Crystal & Case & Functional & Remark & Mean ICOHP of the intact back bonds to Zn before the modification (lifted surface O bonded to 1 H of the added atoms) [eV] & Mean ICOHP of the intact back bonds to Zn after the modification (lifted surface O bonded to 1 H of the added atoms) [eV] \\
\hline
fluorinated wurtzite ZnO(0001) surface with 5.6 bridging F atoms per nm², following uptake of 3.7 HF molecules per nm² & simulation cell with a 1.08 nm² cross-section parallel to the surface & r2SCAN+rVV10 & a rebuilt layer, which a real surface needn't reach; from a provisional projection; the polar slab has an unscreened field & -2.02 & -1.71 \\